DFT results

At the r2SCAN meta-GGA level, the (10-11) surface of Mn3Al9Si (space group P63/mmc) (ending in 2 Al over Al and, on the other side, ending in Mn over Si, Mn and 2 Al) shows an average surface energy of 1.51 J/m2 and a mean tensile surface stress averaged over in-plane directions of 1.3 N/m.

According to r²SCAN+rVV10, NbMoS4 (space group Cmm2) has an E_form of -1.09 eV per atom.

According to HSE06 hybrid DFT, V_B-H_i in c-BAs has an association energy for V_B× + H_i× → (V_B-H_i)× (> 0 is attractive) of 2.61 eV, an association energy for V_B′ + H_i× → (V_B-H_i)′ (> 0 is attractive) of 2.72 eV and an association energy for V_B′ + H_i′ → (V_B-H_i)′′ (> 0 is attractive) of 2.61 eV.

According to HSE06 hybrid DFT, the Al_Si defect in zincblende SiC (remark: shallow levels aren't counted) has a q_min (most negative stable charge) of -1 e.

According to r²SCAN with HSE06 band edges, the V_Ti defect in Ti3W(PO4)6 (space group R3) (site 3a at 0 0 0.22) (remark: further charges may be stable) has a (3−/4−) level relative to the valence band maximum of 2.48 eV and a (3−/4−) level's depth below the conduction band minimum of 1.45 eV.

According to r2SCAN meta-GGA, a (3 0 1) slab of Hf5N2 (space group C2/c) (Hf5N2-terminated, with Hf5N2 beneath) has a surface energy σ of 2.38 J/m2.

According to r2SCAN meta-GGA, a (0 0 1) slab of SrPtIn (space group Pnma) (In-terminated, with Pt beneath) has an average surface stress (fxx + fyy)/2 (positive in tension) of 0.4 N/m.

According to HSE06 hybrid DFT, the Al_Sn defect in MgSnN2 (space group I-42d) (remark: further charges may be stable) has a (0/−) level relative to the valence band maximum of 0.57 eV and a (0/−) level's depth below the conduction band minimum of 1.60 eV.